α-cristobalite SiO2(101) slab bearing 4.9 single silanols (≡Si-OH) per square nanometer of surface, band of the rock of CH3 bonded to Si (the 3rd highest in wavenumber of 3 such; one mode per cell) at the reacting site before the step O-SiMe3* + ZnEt2 → O-ZnEt* + SiMe3Et (earlier: SiMe3(NMe2) binds at O-H and loses NMe2 as HNMe2), 1.6 nm² cell by PBEsol (remark: not checked against measurements; less sure, as it couples to atoms that were held; rough, from few k-points) → per-cell infrared absorption intensity summed over x and y in the surface plane 1.4 km/mol
β-Si3N4(0001) with OH and NH coverages of 6.0 and 6.0 nm⁻², band of the N-H stretch of hydrogen-bonded NH bonded to two Si (one mode per cell) at the reacting site before the step O-H* + Hf(NMe2)4 → O-Hf(NMe2)3* + HNMe2, 1.5 nm² cell by r²SCAN+rVV10 (remark: not checked against measurements) → absolute IR intensity A per cell (E-field perpendicular to the surface) 9.9 km/mol
H-saturated Si(100)-2×1 (two H per dimer, one on each Si), band of the bend of SiH bonded to three Si (2 modes per cell) at the reacting site before the step Si-H* + SiMe3(NMe2) → Si-SiMe3* + HNMe2, 1.2 nm² cell by r²SCAN+rVV10 (remark: not checked against measurements) → absolute IR intensity A per cell (E-field perpendicular to the surface) 0.2 km/mol
amorphous InGaZnO4 with 6.9 OH/nm², band of the bend of OH bonded to two Zn (the lower in wavenumber of 2 such; one mode per cell) at the reacting site before the step O-AlCl2* + H2O → O-AlCl(OH)* + HCl (earlier: AlCl3 monomer binds at O-H and loses Cl as HCl), 1.2 nm² cell by PBEsol (remark: not checked against measurements; one small patch, and a learned potential made the glass; rough, from few k-points) → per-cell infrared absorption intensity summed over x and y in the surface plane 100 km/mol